{"compound": "amorphous SiOₓ with x = 1.75 (modelled as Si40O70)", "system": "reaction Si-Si + H2 → Si-H + H-Si of one molecule with one Si-Si bond, at one 2.35 Å bond picked as typical, with the attacked Si bonded to 3 O and 1 Si, and the leaving Si to 3 O and 1 Si at angles of 105°, 112° and 116° to the bond", "method": "PBE0-D3(BJ) on r2SCAN+rVV10 geometries", "remark": "not checked against measurements; the glass is a bond-switching model", "energy of the molecule beside the bond before it reacts (relative to the free gas and the empty glass) [eV]": -0.13}
{"compound": "amorphous CaMgSi2O6", "system": "reaction Si-O + HF → Si-F + H-O of one molecule with one Si-O bond, at one 1.62 Å bond picked for a low transition state, with the attacked Si bonded to 4 O, and the leaving O to 1 Si and 2 Mg at angles of 110° and 120° to the bond", "method": "PBE0-D3(BJ) on r2SCAN+rVV10 geometries", "remark": "not checked against measurements; a learned potential made the glass; other bonds change too; the search is unsure in glasses with a metal", "energy of the molecule beside the bond before it reacts (relative to the free gas and the empty glass) [eV]": -0.42}